NbB2 (P6/mmm), interstitial Mo atom (Mo(i)); r2SCAN meta-GGA (remark: not checked against measurements; the ideal crystal is unstable in this method; it pushes an atom of B off its site); solution energy (against bulk Mo) 9.65 eV
gas-phase reaction CoCp(CO) + Si(OH)3(Si(OH)3) → Co(Si(OH)3)2Cp(CO), second reactant: a molecular model of an oxygen vacancy, which is an Si-Si bond; surface modeled: silica; r²SCAN-D4//ωB97X-D3(BJ) (remark: not checked against measurements); reaction enthalpy at 298 K -216.0 kJ/mol